Simulation summary

chlorine-terminated Si₀.₅Ge₀.₅ (100) in the 2×1 reconstruction with singly capped dimer atoms, recoil ejection of SiCl from the surface, kick 25° from the outward normal at a random open azimuth to the group SiCl as a whole, which has 3 Si-Ge bonds to the surface and whose Si lies 2.03 Å below the highest atom, 1.22 nm² cell at 0 K, one trajectory after a recoil of 7.851 eV by r2SCAN molecular dynamics → maximum restoring force on SiCl 3.97 eV/Å, vertical displacement of SiCl at maximum force 0.970 Å, ejection angle from the surface normal as the SiCl clears the surface 48 degrees, lateral kinetic energy of SiCl as it clears the surface 0.70 eV, E_kin (rot. + vib.) of the outgoing SiCl as it escapes the surface 0.22 eV, substrate kinetic energy as SiCl escapes from the surface 0.62 eV